First-principles data

Within r2SCAN+rVV10 on rev-vdW-DF2 geometries, an ordered monolayer of the thiol C6H6S (R-SH → RS* + ½ H2, R = phenyl) on bare WC(0001), ending in W (3.9 molecules per nm², 2 per cell) (remark: this kind of calculation missed its lab check; such changes were mostly too negative; a ring has leant over, and binds through its carbons) is found to have a change in work function on coating of -2.17 eV.
An ordered monolayer of the carboxylic acid C7H5F9O2 (R-COOH → RCOO* + H*, R = 1H,1H,2H,2H-perfluorohexyl, H* on a surface anion) on uncovered (10-10) surface of hexagonal wurtzite-type ZnO (2.98 molecules per nm², 1 per cell) was studied in BEEF-vdW on rev-vdW-DF2 geometries (remark: this kind of calculation missed its lab check; such changes were mostly too negative), where its change in work function on coating (the step in the vacuum level, with no band bending) equals 0.55 eV.
An ordered monolayer of the phosphonic acid C6H7O3P (R-PO(OH)2 → RPO3* + H2, R = phenyl) on bare Rh(111) substrate (3.22 molecules per nm², 1 per cell) was studied in r2SCAN+rVV10 on rev-vdW-DF2 geometries (remark: this kind of calculation missed its lab check; such changes were mostly too negative), where its change in work function on coating equals -0.98 eV.
An ordered monolayer of the phosphonic acid C7H9O3P (R-PO(OH)2 → RPO3H* + H*, R = benzyl, H* on a surface anion) on bare monoclinic WO3(001) (3.69 molecules per nm², 2 per cell) was studied in BEEF-vdW on rev-vdW-DF2 geometries (remark: this kind of calculation missed its lab check; such changes were mostly too negative; protons moved, so the layer isn't quite the equation's product), where its change in work function on coating (the step in the vacuum level, with no band bending) equals -1.79 eV.
Within rev-vdW-DF2, an ordered monolayer of the carboxylic acid C5H10O2 (R-COOH → RCOO* + ½ H2, R = butyl) on bare Ti(0001) substrate (3.85 molecules per nm², 2 per cell) (remark: this kind of calculation missed its lab check; r2SCAN+rVV10's magnetism here may be an artefact; such changes were mostly too negative; a carboxylate has bent over, and binds through its carbon too; without spin, though the layer may be magnetic) is found to have a change in work function on coating of -1.52 eV.
An ordered monolayer of the amine C4H11N (R-NH2 → RNH2*, R = butyl) on bare β-Mo2N(001) (5.54 molecules per nm², 1 per cell) was studied in BEEF-vdW on rev-vdW-DF2 geometries (remark: this kind of calculation missed its lab check; r2SCAN+rVV10's magnetism here may be an artefact; such changes were mostly too negative; its size may be too small, as electrons can leak through the layer), where its change in work function on coating equals -2.07 eV.
Within optB88-vdW on rev-vdW-DF2 geometries, an ordered monolayer of the alkyne C10H18 (R-C≡CH → RCC* + ½ H2, R = octyl) on unfunctionalized NiAl(110) (3.46 molecules per nm², 2 per cell) (remark: this kind of calculation missed its lab check; such changes were mostly too negative; noisy by about 0.05 eV) is found to have a change in work function on coating of -1.36 eV.
Within rev-vdW-DF2, an ordered monolayer of the carboxylic acid C13H26O2 (R-COOH → RCOO* + ½ H2, R = dodecyl) on bare W(110) substrate (4.72 molecules per nm², 1 per cell) (remark: this kind of calculation missed its lab check; such changes were mostly too negative; a carboxylate has bent over, and binds through its carbon too) is found to have a change in work function on coating of -1.18 eV.